RuNi3La2Ge4 (P-4m2)
functional: r²SCAN
remark: metallic, and in good metals electrons carry most of the heat
K/G: 1.91
longitudinal sound velocity: 5.16 km s⁻¹
shear sound velocity: 2.87 km s⁻¹
Debye sound velocity vD: 3.19 km s⁻¹
characteristic Debye temperature Θ: 367 K
κph,min: 0.90 W/m·K

Co3La2Si5 (Ibam)
functional: r²SCAN
remark: metallic, and in good metals electrons carry most of the heat
K/G: 1.74
longitudinal sound velocity: 6.04 km s⁻¹
shear sound velocity: 3.44 km s⁻¹
Debye sound velocity vD: 3.82 km s⁻¹
characteristic Debye temperature Θ: 451 K
κph,min: 1.1 W/m·K

Sr2MgSb2 (Cmc21)
functional: r2SCAN+rVV10
K/G: 1.64
longitudinal sound velocity: 3.81 km s⁻¹
shear sound velocity: 2.21 km s⁻¹
Debye sound velocity vD: 2.45 km s⁻¹
characteristic Debye temperature Θ: 226 K
κph,min: 0.44 W/m·K

Cu4Y3Ge2Si2 (Immm)
functional: r²SCAN
remark: metallic, and in good metals electrons carry most of the heat
K/G: 1.42
longitudinal sound velocity: 5.77 km s⁻¹
shear sound velocity: 3.48 km s⁻¹
Debye sound velocity vD: 3.84 km s⁻¹
characteristic Debye temperature Θ: 444 K
κph,min: 1.1 W/m·K